Compound & Space group & Case & Method & Remark & Step formation energy per period [meV] & Step formation energy per length [meV/Å] \\
\hline
Ir & Fm-3m & step along [001] on the (110) surface, unreconstructed, one layer high, from the vicinal (210) surface with terraces 4.1 Å wide & RPBE on rescaled PBEsol geometries & the same calculation in r2SCAN+rVV10 missed its lab check & 324 & 83.3 \\